At the PBEsol level, perovskite CaTiO3 with 4 La for Ca and 4 Ga for Ti in 8 formula units (one quasi-random cell, stress-free) (remark: not checked against measurements; the perovskite cell's tilts and polarity may come from its cation order) shows a ΔEf w.r.t. 0.5 CaTiO3 + 0.5 LaGaO3 (both perovskite) of 23.5 meV per formula unit.